According to scalar-relativistic PBE0, the Zn–In pair (neutral atoms, isolated) (lowest electronic state found, relative to the separate atoms) (remark: not checked against measurements) has an interaction energy (1.3 Å apart) of 43.15 eV, an interaction energy (1.4 Å apart) of 28.24 eV, an interaction energy (1.5 Å apart) of 18.76 eV, an interaction energy (1.6 Å apart) of 12.40 eV, an interaction energy (1.8 Å apart) of 5.377 eV and an interaction energy (2 Å apart) of 2.175 eV.
At the scalar-relativistic Hartree-Fock level, an isolated pair of neutral Se and La atoms (lowest electronic state found, relative to the separate atoms) (remark: not checked against measurements) shows an interaction energy (0.3 Å apart) of 11116.8 eV, an interaction energy (0.35 Å apart) of 7560.0 eV, an interaction energy (0.4 Å apart) of 5185.6 eV, an interaction energy (0.45 Å apart) of 3666.7 eV, an interaction energy (0.5 Å apart) of 2685.4 eV and an interaction energy (0.6 Å apart) of 1546.7 eV.
At the scalar-relativistic PBE0 level, the C–Ca pair (neutral atoms, isolated) (lowest electronic state found, relative to the separate atoms) (remark: not checked against measurements) shows an interaction energy (0.35 Å apart) of 811.7 eV, an interaction energy (0.4 Å apart) of 585.3 eV, an interaction energy (0.45 Å apart) of 437.2 eV, an interaction energy (0.5 Å apart) of 334.9 eV, an interaction energy (0.6 Å apart) of 200.1 eV and an interaction energy (0.7 Å apart) of 116.2 eV.
According to scalar-relativistic CCSD(T), an isolated pair of neutral Ar and Sn atoms (lowest electronic state found, relative to the separate atoms) (remark: not checked against measurements) has an interaction energy (1.2 Å apart) of 72.25 eV, an interaction energy (1.3 Å apart) of 50.12 eV, an interaction energy (1.4 Å apart) of 34.63 eV, an interaction energy (1.5 Å apart) of 23.85 eV, an interaction energy (1.6 Å apart) of 16.41 eV and an interaction energy (1.8 Å apart) of 7.790 eV.
According to scalar-relativistic PBE0, the Li–Sc pair (neutral atoms, isolated) (lowest electronic state found, relative to the separate atoms) (remark: not checked against measurements) has an interaction energy (0.3 Å apart) of 681.7 eV, an interaction energy (0.35 Å apart) of 473.5 eV, an interaction energy (0.4 Å apart) of 338.3 eV, an interaction energy (0.45 Å apart) of 248.8 eV, an interaction energy (0.5 Å apart) of 188.4 eV and an interaction energy (0.6 Å apart) of 115.9 eV.
According to scalar-relativistic Hartree-Fock, the Al–Mo pair (neutral atoms, isolated) (lowest electronic state found, relative to the separate atoms) (remark: not checked against measurements) has an interaction energy (1.1 Å apart) of 71.22 eV, an interaction energy (1.2 Å apart) of 47.00 eV, an interaction energy (1.3 Å apart) of 31.59 eV, an interaction energy (1.4 Å apart) of 21.64 eV, an interaction energy (1.5 Å apart) of 15.00 eV and an interaction energy (1.6 Å apart) of 10.61 eV.
According to scalar-relativistic Hartree-Fock, the Rb–Os pair (neutral atoms, isolated) (lowest electronic state found, relative to the separate atoms) (remark: not checked against measurements; lacks spin-orbit coupling, which matters here) has an interaction energy (1.8 Å apart) of 9.867 eV, an interaction energy (2 Å apart) of 5.243 eV, an interaction energy (2.2 Å apart) of 2.997 eV, an interaction energy (2.4 Å apart) of 1.790 eV and an interaction energy (2.6 Å apart) of 1.085 eV.
At the scalar-relativistic CCSD(T) level, the S–Te pair (neutral atoms, isolated) (lowest electronic state found, relative to the separate atoms) (remark: not checked against measurements; the basis may hold a barely bound electron too tightly) shows an interaction energy (0.4 Å apart) of 2805.3 eV.